Computed values

monoclinic nickel digermanide (NiGe$_{2}$) (C2/m) by LDA (remark: doubtful: it includes the strain energy of another functional's geometry) → energy of formation -0.17 eV per atom
TaV2Ni6Zn3 (Cmmm) by r²SCAN+rVV10 → energy of formation -0.23 eV per atom
Li2MgI4 (Cmmm) by PET-OMAD-S+D3(BJ) (machine-learned potential) → energy of formation -1.48 eV per atom
monoclinic Cd$_{7}$S$_{5}$Se$_{2}$ (C2/m) by optB88-vdW (remark: doubtful: it includes the strain energy of another functional's geometry) → energy of formation -0.60 eV per atom